First-principles data

Task: estimate the WC result for a (0001) film of Lu2O3 (about 12 Å thick, with S for the outermost O).
Answer: E_vac − E_VBM 7.22 eV

Task: estimate the rev-vdW-DF2 result for an atomically thin sheet of Cr2O5 (Pmmn, No. 59) (layer count 2) (remark: doubtful).
Answer: E_vac − E_VBM 6.63 eV

Task: estimate the LDA+U result for a (001) film of MgO (about 8 Å thick, with Zn for the outermost Mg).
Answer: E_vac − E_VBM 5.29 eV

Q: What does HSEsol give for the (11-20) face of ordered Cd0.5Hg0.5Se0.5Te0.5 (P3m1, No. 156) (slab thickness = 11.4 Å)?
A: The E_vac − E_VBM is 5.73 eV.

Task: estimate the PBE+D3(BJ) result for a sheet of BiSbTe3 (R3m) (3 layers) (remark: doubtful).
Answer: E_vac − E_VBM 4.67 eV

Task: estimate the r²SCAN result for the (11-20) face of ordered Ga0.2Al0.8P (R3m, No. 160) (slab thickness = 7.7 Å).
Answer: E_vac − E_VBM 5.96 eV

Task: estimate the r²SCAN result for an atomically thin sheet of BN (Fmm2, No. 42) (layer count 4).
Answer: E_vac − E_VBM 5.90 eV

Task: estimate the rev-vdW-DF2 result for a sheet of 1T-HfSe2 (P-3m1) (2 layers).
Answer: E_vac − E_VBM 5.69 eV